Calculated properties

| Compound | Space group | Case | Theory | Remark | Result |
|---|---|---|---|---|---|
| Br$_{2}$ITl | P6$_{3}$/mmc, no. 194 | substitutional sulfur on the iodine site, 1 in every 8 substituted | LDA | - | substitution energy 1.75 eV |
| FrGaP | Immm, no. 71 | neutral gallium antisite on the phosphorus site, supercell of 30 atoms | PBEsol | - | density of states within about 0.4 eV of the Fermi energy 0.255 states/eV per atom |
| Bi$_{2}$FeGd$_{6}$ | P$\bar{6}$2m, no. 189 | substitutional antimony on the bismuth site, 1 in every 6 substituted | PBEsol | doubtful | cell parameter a 8.292 Å; unit-cell edge length c 4.110 Å; mean dopant–neighbour distance over the 9 closest atoms 3.229 Å; relative change in mean atomic volume -0.639 % |
| tetragonal AGS | - | substitutional platinum on the silver site, 1 in every 8 substituted | LDA | doubtful: the moment doesn't fit the electron count, so bands are partly filled on this k-mesh | net spin magnetization integrated over the cell 0.782 Bohr magnetons; largest single-site spin moment (m$_{max}$) 0.353 Bohr magnetons |